Calculated properties

HfCr2 [P63/mmc], neutral Cr monovacancy (site 1 of 2), supercell of 36 atoms by r2SCAN -> mean radial shift ⟨Δr⟩ of the defect's first neighbours (negative if inward) -0.022 Å, largest displacement of a host atom 0.074 Å